{"compound": "zinc-blende SiGe", "space_group": "F-43m", "system": "-1% biaxial strain in the (001) plane", "method": "PBEsol", "Poisson's ratio from the Hill-averaged bulk and shear moduli": 0.224, "longitudinal wave velocity of the polycrystalline aggregate [km/s]": 6.393, "transverse sound velocity vt of the polycrystalline aggregate [km/s]": 3.810, "Debye temperature ΘD from the average sound velocity [K]": 455.4}